We ran r2SCAN+rVV10 on I/Ru(10-10) with 2.2 I atoms nm⁻² adsorbed on the originally clean surface (0.92 nm² cell) (remark: from a provisional projection; r2SCAN+rVV10's magnetism here may be an artefact) and found that its average I–Ru ICOHP of added I bonded to 2 Ru is -2.30 eV and its average covalent bond order ICOBI between I and Ru for newly added I bonded to 2 Ru is 0.42.